According to PET-OMat-S (machine-learned potential), Al6 Co2 Ni1 Rh3 in Immm has a ΔEf of -0.8 eV per atom. According to GGA-PBEsol, a substitutional P impurity at the O site (4-fold site) in Cu1 Mg1 O4 V1 in Cmcm (1 in 16) (remark: doubtful: the moment doesn't fit the electron count, so bands are partly filled on this k-mesh) has a net spin magnetisation per cell of 0.516 μB and a maximum spin magnetic moment on a single atom of 0.113 μB. According to HSE, Al1 Pd3 Sc2 (10-10) in P-3m1 (11.7 Å film) has a work function of 3.8 eV. At the BEEF-vdW level, a neutral H interstitial defect in Ga6 Sr1 in P4/mmm (28-atom cell) shows a density of states within about 0.4 eV of the Fermi energy of 0.313 states/eV per atom. At the HSE level, Au1 Ge1 La1 Zn2 (100) in I4mm (6.3 Å film) (remark: doubtful: it includes the strain energy of another functional's geometry) shows a specific surface energy of 1.2 J/m^2. According to r²SCAN, a substitutional Co impurity at the Fe site in Al5 Fe1 Hf1 in P4/mmm (1 in 4) has a lattice parameter a of 4.083 Å, a lattice constant c of 6.650 Å, a mean distance between the dopant and its 8 nearest neighbours of 2.417 Å and a volumetric strain based on volume per atom of -0.188 %. At the vdW-DF3-opt1 level, Ge1 Te2 in I-4 shows a theoretical ε(lowest unoccupied) − ε(highest occupied) of 0.000 eV. According to GGA-PBEsol, a substitutional Br impurity at the I site (1-fold site) in Ag1 I3 Tl2 in R-3 (1 in 18) has a substitutional energy of -0.2 eV.